When the aqueous cleavage of the Ge-O bond of GeH2(GeH3)-OH (a cluster model of germanium) by acid hydrolysis with H3O⁺ (3 further explicit waters, etchant at 1 mol/L, associative path) is calculated with PBE0-D3(BJ)/SMD//B3LYP-D4 (remark: this method missed its lab check; rough, as its top isn't a saddle), the largest free energy barrier at 25 °C measured from the reactants or any preceding minimum is 28.1 kJ/mol and the log10(k_Eyring/s⁻¹) per bond at 25 °C with 1 mol/L etchant is 7.9.
We ran ωB97M-V//ωB97X-D3(BJ) on the gas-phase ligand exchange Rh(EtCp)(chd) + Al(CH3)3 → Rh(CH3)(chd) + Al(EtCp)(CH3)2 (chd: 1,3-cyclohexadiene) (remark: not checked against measurements) and found that its heat of reaction ΔH at 298 K is 185.5 kJ/mol, its Gibbs free energy of the products relative to the reactants at 100 °C and 1 bar is 175.6 kJ/mol, its Gibbs free energy of the products relative to the reactants at 200 °C and 1 bar is 172.3 kJ/mol, its Gibbs free energy of the products relative to the reactants at 300 °C and 1 bar is 169.0 kJ/mol and its Gibbs free energy of the products relative to the reactants at 400 °C and 1 bar is 165.5 kJ/mol.
When an O atom (bonded to 4 In; 3.70 Å from the defect) at an O vacancy holding one H (charge -1; as H on metal; the missing O was bonded to 3 In; nearest metals In at 1.9 Å, In at 2.0 Å, In at 2.7 Å, Zn at 3.0 Å and Zn at 3.1 Å) in amorphous In-Zn-O with In:Zn = 2:1 is calculated with r2SCAN (remark: not checked against measurements; a learned potential made the glass; it may ionize in a larger cell; metals trap two of the electrons, and in HSE06 such forms are almost never as stable as charge +1; without the cell's charged background, about 0.2 eV higher per unit of positive charge; with the core hole its sign may differ), the initial-state O 1s core-level shift (CLS) from the mean O binding energy in the defect-free film is -0.04 eV and the O 1s binding energy shift in the initial-state approximation, relative to the same atom without the defect is -0.13 eV.
When a Ti atom (in Cl3Ti; bonded to 3 Cl, and to 2 O of the surface) of the adsorbed product of the step TiCl3* → TiCl2* + Cl* (earlier: TiCl4 dissociates at its bond to Cl) on bare monoclinic HfO2(-111) (coverage 0.76 per nm²) is calculated with r2SCAN ΔSCF on r2SCAN+rVV10 geometries (remark: not checked against measurements; the product may have lower forms; less sure for a transition metal in a compound), the initial-state Ti 2p3/2 chemical shift referenced to Ti bonded to 4 Cl atoms in the free TiCl4 molecule is -0.57 eV.
We ran r2SCAN on a Zn atom (bonded to 3 O; to 4 O without the defect; 3.05 Å from the defect) at interstitial H (charge -1; as a hydroxyl; nearest metals Zn at 2.4 Å, Zn at 2.4 Å, Zn at 2.4 Å, Zn at 2.6 Å and Zn at 2.7 Å) in amorphous In-Zn-O with In:Zn = 1:5 (remark: not checked against measurements; a learned potential made the glass; metals trap two of the electrons, and in HSE06 such forms are almost never as stable as charge +1; includes a lasting rearrangement of the glass; without the cell's charged background, about 0.2 eV higher per unit of positive charge; with the core hole its sign may differ) and found that its initial-state Zn 1s core-level shift (CLS) from the mean Zn binding energy in the defect-free film is 0.77 eV and its Zn 1s binding energy shift in the initial-state approximation, relative to the same atom without the defect is 0.68 eV.
We ran r2SCAN on an O atom (bonded to 3 In and 1 Zn; 3.30 Å from the defect) at an O vacancy holding one H (charge -1; as H on metal; the missing O was bonded to 2 In and 1 Zn; nearest metals In at 1.8 Å, In at 1.9 Å, Zn at 2.2 Å, Ga at 2.8 Å and Ga at 3.0 Å) in amorphous InGaZnO4 (remark: such values missed their lab check; a learned potential made the glass; the structure isn't a minimum in HSE06; it may ionize in a larger cell; metals trap two of the electrons, and in HSE06 such forms are almost never as stable as charge +1) and found that its oxygen-17 quadrupolar coupling C_Q is 2.10 MHz and its asymmetry parameter of the nuclear quadrupole interaction is 0.85.
We ran RPBE//rev-vdW-DF2 on Ir(acac)(CO)2(ads) → Ir(acac)(CO)(ads) + CO(ads) on Ir(111) at a precoverage of 15.5 Zn nm⁻² (1.61 nm² cell, acac: acetylacetonate) (remark: it binds differently on the clean surface) and found that its ΔEa,app (covered − clean), with gas-phase reference states is 2.10 eV.
We ran PBEsol on diffusion of Ta-site Zr via Ta vacancies in bcc Ta (path: the lowest for long-range travel) (remark: this method missed its lab check) and found that its lowest eigenvalue of the saddle-point elastic dipole tensor relative to the orientation-averaged ground state (positive for lattice expansion) is -1.6 eV, its ΔP2 (ΔP1 ≤ ΔP2 ≤ ΔP3), principal values of the saddle-point elastic dipole minus the orientation-averaged ground-state dipole, positive = expansive is 0.9 eV and its largest principal value of the saddle-point elastic dipole tensor relative to the orientationally averaged ground-state dipole tensor (positive for lattice expansion) is 3.0 eV.
When gaseous Fe2(CO)6(Se2) (from the crystal with space group P-1, 2 formula units per primitive cell) is calculated with rev-vdW-DF2, the electric dipole moment is 2.84 D, the lowest harmonic vibrational frequency is 20 1/cm, the average length of the Fe–C bonds is 1.765 Å, the average length of the Fe–Se bonds is 2.378 Å and the ⟨d(Fe–Fe)⟩ for bridged pairs is 2.575 Å.
When the reaction Sn-O-H* + SiMe3(NMe2) → Sn-O-SiMe3* + HNMe2 (next cycle's ligand exchange; following O-H* + SnCl4 → O-SnCl3* + HCl and then O-SnCl3* + H2O → O-SnCl2(OH)* + HCl and then O-SnCl2(OH)* + H2O → O-SnCl(OH)2* + HCl and then O-SnCl(OH)2* + H2O → O-Sn(OH)3* + HCl; the grafted Sn is bonded to one O and one OH of the surface) on (101)-oriented alpha-cristobalite SiO2 with a silanol number of 4.9 OH/nm2 (all single silanols) (1.63 nm² cell) is calculated with RPBE//r2SCAN+rVV10 (remark: not checked against measurements; the reference surface relaxed to a lower form; the starting fragment isn't quite the equation's), the reaction energy after byproduct desorption, relative to the separated reactants is -0.38 eV, the energy change on going from infinitely separated reactants to surface-bound products, before any desorb is -0.06 eV and the desorption energy of the gaseous byproduct is -0.32 eV.
We ran HSE06 on r2SCAN geometries on wurtzite-phase CdSe (P6_3mc) with an Br concentration of 4.9×10²⁰ cm⁻³ (2.78% of the Se sites) (periodic array of neutral dopants, at the undoped r2SCAN+rVV10 lattice, no spin-orbit coupling) (remark: not checked against measurements) and found that its EF relative to the CB edge (undoped host, equal number of excess electrons, jellium countercharge) is 1.124 eV.
We ran HSE06 on a Ru substitutional in C (space group Fd-3m) (charge -1, spin 1/2, about C3v symmetry, nucleus: C with 4 C at 1.50 to 1.56 Å and 1 Ru at 2.47 Å, 2.47 Å from the atom with the most spin, mean of 3 alike) and found that its smallest-magnitude principal component of the carbon-13 HFC tensor is -9.02 MHz, its principal ¹³C hyperfine coupling constant of intermediate magnitude is -9.52 MHz, its principal ¹³C hyperfine coupling constant of largest magnitude is -11.4 MHz and its core polarisation term of the ¹³C isotropic HFCC is 1.56 MHz.
We ran r2SCAN+rVV10 on the etch step (*Si)3Si(CH3) + HBr(g) → (*Si)2SiBr(CH3) + *SiH (HBr breaking the Si-Si back bond) on Si(111), with one CH3 on each top Si atom (1.15 nm² cell) and found that its zero-point contribution to the adsorption energy of the reactant is 0.02 eV and its ΔZPE_rxn (separated reactants → product) is 0.11 eV.
We ran LAK on r2SCAN geometries on an In atom (bonded to 5 O; 3.51 Å from the defect) at an O vacancy holding one H (charge +1; as H on metal; the missing O was bonded to 3 In; nearest metals In at 2.1 Å, In at 2.3 Å, In at 2.5 Å, Zn at 3.4 Å and In at 3.5 Å) in amorphous indium gallium zinc oxide with an atomic ratio of In:Ga:Zn = 5:1:6 (remark: such values missed their lab check, which had only other elements; a learned potential made the glass) and found that its indium-115 quadrupolar coupling C_Q is -141 MHz.
We ran r2SCAN-D4//ωB97X-D3(BJ) on the product complex of the gas-phase abstraction Rh(Me-amd)(CO)2 + O → Rh(CH3NC(CH3)NCH2)(CO)2 + OH (triplet; Me-amd: N,N'-dimethylacetamidinate) (remark: not checked against measurements) and found that its ΔH(298 K) relative to separated reactants is -195.9 kJ/mol.
We ran r2SCAN+rVV10 on SiMe3(NHSiMe3) adsorbed on fluorinated bixbyite In2O3(111), with 3.4 bridging F per nm² (coverage 0.56 per nm², intact) and found that its deformation energy of the surface is 0.35 eV, its ΔE_def of the adsorbate is 0.50 eV, its interaction energy of adsorbate and substrate frozen in their adsorbed geometries is -2.02 eV and its Ec^nl contribution to E_ads is -0.71 eV.
We ran LAK with a full core hole on r2SCAN geometries on an O atom (of a hydroxyl; neighbours Ga at 1.88 Å (which has 4 O), Ga at 1.96 Å (4 O); H at 0.991 Å; 0.99 Å from the defect) at interstitial H (charge +1; as a hydroxyl; nearest metals Ga at 2.4 Å, Ga at 2.4 Å, In at 2.9 Å, In at 3.1 Å and Ga at 3.1 Å) in amorphous indium gallium zinc oxide with an atomic ratio of In:Ga:Zn = 2:2:1 (1 eV broadening, energy scale calibrated to ZnO's measured peak) (remark: such values missed their lab check; a learned potential made the glass) and found that its O K-edge XANES onset energy at σ = 0.25 Mb is 534.25 eV, its O K-edge XAS centroid (528–548 eV) is 539.74 eV, its O K-edge XAS peak position (1st of 2 peaks) is 537.7 eV and its O K-edge XAS peak position (peak 2 of 2) is 539.8 eV.
We ran optB88-vdW//rev-vdW-DF2 on Al(iPr-amd)I adsorbed on Al/Cu-terminated η2-CuAl(001) (axes b < c < a) (iPr-amd: N,N'-diisopropylacetamidinate) (remark: the same calculation in rev-vdW-DF2 missed its lab check) and found that its E_f [Al(s)/CH4(g)/NH3(g)/HI(g)/H2(g) references] is 2.19 eV.
We ran HISS on V_O containing one H in amorphous In_3Al_1Zn_2O_x (mean over sites) (remark: a learned potential made the glass; not checked against measurements; in r2SCAN it would probably ionise first at some sites) and found that its lowest Em for one H jump from metal to metal, charge +1 is 1.43 eV and its lowest elementary-step barrier for H leaving a metal to become a hydroxyl, charge +1 is 1.21 eV.
We ran HSE06 on r2SCAN+rVV10 geometries on polar orthorhombic Hf0.5Zr0.5O2 (space group 29) with cation-site Ba at 6.25% and compensating O vacancies on 3.12% of the O sublattice ((111) film at 0% biaxial strain, one quasi-random Hf15Zr15Ba2O62 cell, uniform polarization reversal with oxygen crossing the cation planes, through Pbcm) (remark: not checked against measurements) and found that its ferroelectric switching barrier is 147.1 meV per formula unit.
We ran r2SCAN on an O atom (bonded to 1 In and 2 Ga; 2.74 Å from the defect) at an O vacancy with one H 2.2 Å away (charge -1; as H on metal; the missing O was bonded to 2 In and 2 Ga; the metals nearest to the vacant site are In at 1.5 Å, Zn at 1.7 Å, In at 2.3 Å, Ga at 2.8 Å and Ga at 3.7 Å) in amorphous indium gallium zinc oxide with an atomic ratio of In:Ga:Zn = 4:2:3 (remark: not checked against measurements; a learned potential made the glass; metals trap two of the electrons, and in HSE06 such forms are almost never as stable as charge +1; without the cell's charged background, about 0.2 eV higher per unit of positive charge; with the core hole its sign may differ) and found that its initial-state O 1s core-level shift (CLS) from the mean O binding energy in the defect-free film is 0.45 eV and its O 1s binding energy shift in the initial-state approximation, relative to the same atom without the defect is -0.04 eV.
We ran r2SCAN on the Al–Al complex (Al_Si–Al_Si) in β-Si3N4 (in its lowest form at each charge) (remark: the pair may not be bound; its two charges lie on unlike sites or axes; not checked against measurements) and found that its transition level ε(-/2-) measured from the VBM is 1.07 eV, its pressure coefficient of the (-1/-2) transition level relative to the valence band maximum is 1 meV/GPa and its linear pressure coefficient of E_CBM − ε(-1/-2) is 13 meV/GPa.
When W diffusing interstitially in ZrSi2 (space group Cmcm) (axes c < a < b) is calculated with optB86b-vdW on r2SCAN geometries (remark: not checked against measurements), the activation energy for migration within the (010) plane is 3.18 eV, the upper bound on the migration barrier for three-dimensional diffusion is 5.70 eV and the highest saddle-point energy along the W diffusion path relative to bulk W is 5.27 eV.
When vacancy-assisted Be migration in TiB2 (space group P6/mmm) (on Ti's site, paired with a vacancy of Ti) is calculated with r2SCAN, the QB(Be, TS) from Bader charge analysis is 1.58 e, the magnetic moment of Be at the transition state is 0 μB, the transition-state relaxation volume is 1.9 Å³, the shortest Be–B separation in the transition-state geometry is 1.99 Å and the shortest Be–Ti separation in the transition-state geometry is 2.52 Å.
We ran dielectric-dependent r2SCAN hybrid on r2SCAN geometries on substitutional O on the As site at a perfect screw dislocation in GaAs (space group F-43m) (Burgers vector 1/2⟨110⟩, line along ⟨110⟩, core structure: glide set, reconstructed with a double period, one defect per 16.0 Å of line) (remark: the same calculation in r2SCAN missed its lab check in Si) and found that its defect–dislocation binding energy at midgap EF, q = -1 at the core and q = +1 in the bulk, positive for attraction is 1.99 eV.
When CH2 on the nitrogen site in freestanding monolayer h-BN is calculated with rev-vdW-DF2 (remark: the same atoms are lower as another defect; a lower bound, as the guest's own compounds aren't counted; not checked against measurements), the formation energy for q = 0, B-rich, with μ_C set by graphite and μ_H by H2 gas is 2.17 eV and the formation energy for q = 0, N-rich, with μ_C set by graphite and μ_H by H2 gas is 4.72 eV.
We ran PBE0-D3(BJ) on r2SCAN+rVV10 geometries on one NH3 molecule in SiOₓ glass (x = 1.5, simulated as Si44O66) (at one cell's bottleneck, in a ring of 8 Si and 7 O atoms, centred 1.72 Å from the nearest atom of the undisturbed glass, closest contact H to O 1.90 Å) (remark: not checked against measurements; the glass is a bond-switching model; for the intact gas, which may also react with the glass) and found that its permeation barrier (highest point on the lowest-barrier path through the glass, relative to the free gas) is 0.72 eV and its diffusion barrier (highest point on the lowest-barrier path through the glass, relative to the lowest-energy site) is 1.40 eV.
When the reaction La-O + NH3 → La-NH2 + H-O of one molecule with one La-O bond in amorphous La2O3 (at one 2.36 Å bond picked as typical, with the attacked La bonded to 6 O, and the leaving O to 4 La at angles of 100°, 120° and 133° to the bond) is calculated with r2SCAN+rVV10 (remark: this method missed its lab check on reaction energies; a learned potential made the glass; other bonds change too; the search is unsure in glasses with a metal; the attacked bond doesn't fully break), the ΔEr with respect to the isolated gas molecule and the empty glass host (exothermic if < 0) is 0.33 eV.
We ran r2SCAN+rVV10 on one He atom in Y2Si2O7 in non-crystalline form (at one cell's lowest site, centred 2.57 Å from the nearest atom of the undisturbed glass, closest contact He to O 2.59 Å) (remark: not checked against measurements; a learned potential made the glass) and found that its incorporation energy relative to the isolated gas species (negative if bound) is 0.05 eV and its ZPE term in the dissolution energy is 0.04 eV.
When a K-on-Zn substitution in zinc-blende ZnS (space group F-43m) (in the growth that favours it most, with chemical potentials relative to the elements of -2.12 eV for K and -1.79 eV for Zn) is calculated with r2SCAN with HSE06 band edges + a polaron self-interaction correction (remark: not converged with the cell's size; not checked against measurements), the defect formation energy at the valence band maximum (q = 0) is 2.78 eV.
When Sn-doped tetragonal HfO2 (P42/nmc) with 6.25% of the cation sites substituted (clamped to the polar phase's (111) plane at -2% biaxial strain, in its own lowest orientation, one quasi-random Hf30Sn2O64 cell) is calculated with r2SCAN (remark: the same calculation in r2SCAN+rVV10 missed its lab check; the tetragonal cell is distorted, and is tetragonal only on average), the energy relative to the polar orthorhombic Pca2_1 film is 26.2 meV per formula unit.
We ran RPBE ΔSCF on r2SCAN+rVV10 geometries on a surface N atom (bonded to 5 Ti, and to Zr of the adsorbate; 0.1 Å above the adsorbate-free surface's top heavy atom) beside the adsorbed product of the step ZrCl4 → ZrCl3* + Cl* on bare TiN(100) (coverage 0.86 per nm²) (remark: its lab check passed, but had no case like this; the product may have lower forms) and found that its binding energy of the N 1s photoemission line (zero at the Fermi level, calibrated using one measured line) is 397.61 eV and its ΔBE(N 1s) vs. the substrate peak is 0.39 eV.